gas-phase ion-pair dissociation e⁻ + SiF(NH2) → Si(NH2)⁺ + F⁻ + e⁻
functional: PBE0-D3(BJ)//ωB97X-D3(BJ)
remark: not checked against measurements
0 K thermochemical limit for the reaction: 9.85 eV

substitutional Hf on the W site in freestanding 2H-WSe2 monolayer
functional: HSE06
remark: such sites, shapes and spins missed their lab check
Bader charge on Hf (q = -1): 1.86 e
N_↑ − N_↓ (q = -2): 0.0 μB
nearest-neighbour Hf–Se distance in charge state -2: 2.61 Å
Bader charge on Hf (q = -2): 1.84 e

the gas-phase dissociative electron attachment e⁻ + InMe3(NCMe) → InMe2(NCMe)⁻ (as loosely held pieces) + CH3, NCMe: acetonitrile
functional: r2SCAN-D4//ωB97X-D3(BJ)
remark: not checked against measurements
0 K thermochemical limit for the reaction: 1.29 eV

In–P hydrolysis (cluster: In(OH)2(H2O)-PH2, model for: InP, reagent and solvent: water), hydrolysis in pure water, 4 additional explicit water molecules
functional: ωB97M-V/SMD//B3LYP-D4
remark: this method missed its lab check; no saddle was found, so a constrained structure stands in for it; includes the metal's uptake of water; the metal may hold too few waters
electronic energy of the second saddle point (In-P breaking) relative to the separated-reactant asymptote: 52.3 kJ mol⁻¹

monoclinic P21/c phase of Hf0.25Zr0.75O2 with 1.56% uncompensated vacancies on the O sublattice, unstressed, disorder represented by a single Zr24Hf8O63 quasirandom cell
functional: r2SCAN
remark: not checked against measurements
mean static k value at fixed strain: 19.4
⟨ε_∞⟩: 4.96
smallest principal component of the clamped static dielectric tensor: 15.9
intermediate principal component of the static permittivity tensor (clamped): 20.3
maximum principal static dielectric constant, strain-clamped: 22.1

otherwise H-passivated 4H-SiC(0001) surface with bilayer-high steps, reaction SiH3* + H* → SiH2* + H2(g) (elimination from an adsorbed fragment; the group's H leaves with the other site's H, and its Si atom bonds to that site) at two neighbouring atoms of a step's edge (C-SiH3 and C-H), 2.62 nm² surface cell
functional: r2SCAN+rVV10
TS distance between the two H atoms that become bonded: 0.79 Å
TS distance between the Si and C atoms that become bonded: 3.14 Å
d(Si–H) at the TS (bond cleaved): 2.06 Å
d(C–H) at the TS (bond cleaved): 2.32 Å
lower bound on ν_imag at the transition state: 541 cm⁻¹

amorphous SiO2 with 4.1 × 10¹⁴ Si-CH3 groups/cm², etch step (*O)3Si(CH3) + HF(g) + HF(g) → (*O)2SiF(CH3) + *OH + HF(g) (HF breaking the Si-O back bond, with a second HF as the proton's relay), scission of the 1.66 Å bond at the Si with starting bonds Si-O 1.61, 1.64, 1.66 Å and Si-C 1.84 Å, in-plane cell area 1.45 nm²
functional: transition-state theory on HSE06-D3(BJ)//r2SCAN+rVV10 with a ωB97M-V cluster correction
remark: r2SCAN+rVV10 missed its lab check on barriers; may include the release of crowding strain; one patch of a glass that a learned potential made; one site of one small amorphous model
log10 k (k in s⁻¹, reaction from the adsorbed state, 25 °C): -7.1
log10 k (k in s⁻¹, reaction from the adsorbed state, 250 °C): 0.6
log10 k (k in s⁻¹, reaction from the adsorbed state, 600 °C): 4.5

CoSi2 (Fm-3m), free-standing 0.31 nm thick (111) film, 3 atomic layers, both faces Si-terminated and cut 0.77 Å above the next Co layer
functional: r2SCAN
remark: this method missed its lab check on elements' work functions
workfunction ϕ: 4.96 eV

amorphous Ga-Zn oxide (Ga:Zn = 1:2), O atom (bonded to 1 Ga and 3 Zn; 3.83 Å from the defect) at interstitial H (charge +1; as a hydroxyl; nearest metals Ga at 2.4 Å, Zn at 2.4 Å, Zn at 2.4 Å, Zn at 2.7 Å and Zn at 2.9 Å)
functional: LAK on r2SCAN geometries
remark: such values missed their lab check; a learned potential made the glass; includes a lasting rearrangement of the glass
¹⁷O C_Q: -2.82 MHz

LaF3(0001), reaction La* + 3 F* + 3 H(Me2amd)(g) → La vacancy + La(Me2amd)3(g) + 3 HF(g) (Me2amd = N,N'-dimethylacetamidinate) at a top La atom (originally bonded to 9 F), 1.33 nm² cell
functional: r2SCAN+rVV10
remark: this method missed its lab check on which materials etch
overall reaction energy, normalised to the number of atoms removed: 8.10 eV

CH3CH2CH2* → CH3CH2CH* + H* on Ru(0001)
functional: rev-vdW-DF2
remark: not checked against measurements
reaction energy at infinite separation of the adsorbed species: -0.47 eV

elementary step H2* + I* → HI* + H* on TaSi2(10-12) with Si termination
functional: harmonic transition-state theory on optB88-vdW//rev-vdW-DF2
remark: the same calculation in rev-vdW-DF2 missed its lab check on barriers
log10 of the reverse rate constant in s⁻¹ at 300 °C, per site at unit coverages: 9.6